Within r2SCAN, Al3BC3 [#161] is found to have an energy of formation of -0.13 eV/atom.